{"compound": "ordered CdS₀.₅Se₀.₅", "space_group": "#12", "system": "+0.75% biaxial strain in the (100) plane", "method": "DFT-PBE", "first-shell Cd bond distance (max.) [angstrom]": 3.063}
{"compound": "ordered Zr₀.₅Ti₀.₅SSe", "system": "free-standing 2D crystal, +1% uniaxial strain in its plane, at right angles to a shortest lattice vector", "method": "DFT-PBEsol", "lateral strain ε_lat (in-plane) [%]": -0.193}
{"compound": "B₄NP₃", "space_group": "#160", "method": "DFT-PBE", "remark": "doubtful", "total (electronic + ionic) dielectric constant": 10.6}
{"compound": "Al₄Cu₁₁Ag", "space_group": "#115", "method": "DFT-PBE", "a-axis length [angstrom]": 3.689, "lattice parameter c [angstrom]": 15.29, "mass per unit volume [g/cm^3]": 7.302, "average nearest-neighbor distance [angstrom]": 2.609, "smallest first-neighbour distance of copper [angstrom]": 2.609, "first-shell Cu bond distance (max.) [angstrom]": 2.755}